compound  space group  theory  remark  result  lab value
perovskite LiEuH3  -  r²SCAN  -  density 5.22 g/cm³; energy above competing phases -8 meV/atom; cohesive energy 2.76 eV/atom; states at Fermi level 0.04 per eV per atom  -
Mg6Pb2Si  Immm  r²SCAN  -  volume 24.7 Å³/atom  -
Ba2SmBiO6  P21/c  GGA-PBE  -  volume 16.8 Å³/atom  -
cobalt trifluoride (CoF3)  Cmmm, #65  r2SCAN+U fit to orders, Monte Carlo  -  Néel temperature by the fit to orders 621 K  CoF3 (rhombohedral): Néel temperature = 460 K (G-type)
C15b AuBe5  -  r²SCAN  -  net moment 0.00 μB/atom  -
KLuSe2  Fd-3m  r²SCAN  -  bulk modulus 46 GPa  -
CsPb2InO6 (cesium lead indium oxide)  Cmcm, #63  HSE  -  calculated band gap 2.86 eV  -
cubic perovskite AgCoF3  -  r2SCAN+U  the magnetic order is undecided  largest atomic moment 2.61 μB; magnetisation 0.00 T  -